DFT results

## the aqueous cleavage of the Si-N bond of Si(OH)3-NH2 (a cluster model of silicon nitride) by F⁻, 3 further explicit waters, etchant at 1 mol/L, an alternative to the lowest path found, associative path
PBE0-D3(BJ)/SMD//B3LYP-D4 results
remark: this method missed its lab check; ωB97M-V's Si-N barriers are far below those from measured etch rates
Gibbs energy barrier at 25 °C (largest rise from the reactants or any minimum reached first): 64.2 kJ/mol

## hydrolysis of the Si–C bond of Si(OH)F₂-CH₃ (a low-k organosilicate cluster model) in aqueous solution, pure water, 3 explicit water molecules added, associative alternative to the lowest pathway identified
ωB97M-V/C-PCM//B3LYP-D4 results
remark: this method missed its lab check
Gibbs energy barrier at 25 °C (largest rise from the reactants or any minimum reached first): 173.1 kJ/mol

## oxidation of the Si-Si linkage in Si(SiH₃)₂(OH)-SiH₃ (a molecular model of silicon) in aqueous media with H₂O₂ as the oxidant, 2 additional explicit water molecules, 1 M etchant, single-step oxidation, alternative to the lowest pathway found
ωB97M-V/C-PCM//B3LYP-D4 results
remark: this method missed its lab check
Gibbs energy barrier at 25 °C (largest rise from the reactants or any minimum reached first): 119.2 kJ/mol

## the aqueous cleavage of the Ge-O bond of Ge(OH)3-OGe(OH)3 (a cluster model of GeO2) by acetic acid, 3 further explicit waters, etchant at 1 mol/L, associative path
LC-ωPBE-D3(BJ)/SMD//B3LYP-D4 results
remark: this method missed its lab check
Gibbs energy barrier at 25 °C (largest rise from the reactants or any minimum reached first): 50.4 kJ/mol
log10 of the Eyring rate per bond in s⁻¹ (25 °C, 1 mol/L of etchant): 4.0

## Si–N bond cleavage in the silicon nitride cluster model Si(NHSiH₃)₂F-NHSiH₃ by HF with H₃PO₄ in aqueous solution, associative route in 1 M pre-associated etchant with 3 extra explicit solvent waters
ωB97M-V/C-PCM//B3LYP-D4 results
remark: this method missed its lab check; ωB97M-V's Si-N barriers are far below those from measured etch rates
Gibbs energy barrier at 25 °C (largest rise from the reactants or any minimum reached first, even off the path): 60.7 kJ/mol
log10 of the Eyring rate per bond in s⁻¹ (25 °C, 1 mol/L of preassociated etchant): 2.2

## aqueous cleavage of the Si-O bond of Si(CH3)-O at a corner of the cage Si4O6, whose other corners bear H (a cluster model of a low-k organosilicate) by H3PO4, 3 additional explicit water molecules, 1 M etchant, associative mechanism
PBE0-D3(BJ)/SMD//B3LYP-D4 results
remark: this method missed its lab check
Gibbs energy barrier at 25 °C (largest rise from the reactants or any minimum reached first): 67.9 kJ/mol
log10 of the Eyring rate per bond in s⁻¹ (25 °C, 1 mol/L of etchant): 0.9

## acid hydrolysis of the Si–N bond in the SiBN cluster model Si(NH₂)₃-NHBH₂ by aqueous H₃O⁺, explicit solvation by 3 further H2O, 1 mol dm⁻³ etchant, associative mechanism as an alternative to the lowest route found
DLPNO-CCSD(T)/CBS//B3LYP-D4 plus ωB97M-V/SMD solvation results
remark: this method missed its lab check; ωB97M-V's Si-N barriers are far below those from measured etch rates
Gibbs energy barrier at 25 °C (largest rise from the reactants or any minimum reached first): 134.5 kJ/mol

## the aqueous cleavage of the Ga-As bond of Ga(OH)2(H2O)-AsH2 (a cluster model of GaAs) by H3PO4, 3 further explicit waters, etchant at 1 mol/L, a path on which the metal first binds the new group
ωB97M-V/SMD//B3LYP-D4 results
remark: this method missed its lab check; the metal has fewer neighbors than in many solids, so may react far more easily than its film; the metal may hold too few waters; ωB97M-V's barriers on metals are below measured ones
Gibbs energy barrier at 25 °C (largest rise from the reactants or any minimum reached first): 73.0 kJ/mol
log10 of the Eyring rate per bond in s⁻¹ (25 °C, 1 mol/L of etchant): 0.0

## the aqueous cleavage of the Si-O bond of Si(OSiH3)2F-OSiH3 (a cluster model of SiO2) by water (helped by ethylenediamine), 3 further explicit waters, etchant at 1 mol/L, associative path
ωB97M-V/SMD//B3LYP-D4 results
remark: this method missed its lab check
Gibbs energy barrier at 25 °C (largest rise from the reactants or any minimum reached first): 42.2 kJ/mol
log10 of the Eyring rate per bond in s⁻¹ (25 °C, 1 mol/L of etchant): 5.4

## aqueous cleavage of the Ge-O bond of Ge(OH)3-OSiH3 (a cluster model of SiGe's oxide) by water (helped by NH3), 3 additional explicit water molecules, 1 M etchant, associative mechanism
LC-ωPBE-D3(BJ)/SMD//B3LYP-D4 results
remark: this method missed its lab check
Gibbs energy barrier at 25 °C (largest rise from the reactants or any minimum reached first): 42.5 kJ/mol
log10 of the Eyring rate per bond in s⁻¹ (25 °C, 1 mol/L of etchant): 5.4

## hydrolytic scission of the Si–O bond of Si(OSiH₃)₂(CH₃)–OSiH₃, a molecular model of low-k organosilicate glass, promoted by ethylenediamine (EDA) in water, explicit solvation by 3 further H2O, 1 mol dm⁻³ etchant, associative mechanism as an alternative to the lowest route found
LC-ωPBE-D3(BJ)/SMD//B3LYP-D4 results
remark: this method missed its lab check
Gibbs energy barrier at 25 °C (largest rise from the reactants or any minimum reached first): 69.8 kJ/mol

## the aqueous cleavage of the Ge-Ge bond of Ge(SiH3)2(OH)-GeH3 (a cluster model of SiGe) by OH⁻, 3 further explicit waters, etchant at 1 mol/L, associative path
PBE0-D3(BJ)/SMD//B3LYP-D4 results
remark: this method missed its lab check; ωB97M-V's barriers for Ge and SiGe are far above those from measured etch rates
Gibbs energy barrier at 25 °C (largest rise from the reactants or any minimum reached first): 93.1 kJ/mol
log10 of the Eyring rate per bond in s⁻¹ (25 °C, 1 mol/L of etchant): -3.5